harmonic transition-state theory on rev-vdW-DF2 predicts that the elementary step RuCl2(CO)3* → RuCl(CO)3* + Cl* on Al-covered Ru(0001) with 13.8 preadsorbed Al atoms per nm² (1.02 nm² cell) (remark: this method missed its lab check on clean surfaces' barriers; may be too fast, as any rise to the separated fragments isn't counted) has a log10 of the reactive sticking probability at 300 °C of 0.0.
harmonic transition-state theory on RPBE//rev-vdW-DF2 predicts that the surface reaction Mo(PF$_3$)$_6$_ads → Mo(PF$_3$)$_5$_ads + PF$_3$_ads on Mo(110) with an I precoverage of 3.4 × 10¹⁴ atoms/cm² (supercell area of 1.75 nm²) (remark: the barrier may be too high, as the path starts above the reactants' lowest state; only an estimate, as no saddle converged) has a log10 γ (reaction probability per gas-phase collision with the surface, no blocking by the layer, 300 °C) of -21.5.